Calculations on ZrTiB₄ [No. 191] (2 + 2 superlattice) with DFT-PBEsol yield a cell volume per atom of 9.2 A^3/atom. Calculations on MgIn₂SnAs₄ [No. 121] (at 0.5 GPa) with DFT-PBEsol (remark: without LO-TO splitting) yield a highest phonon wavenumber at q = 0 (without LO–TO splitting) of 292 1/cm.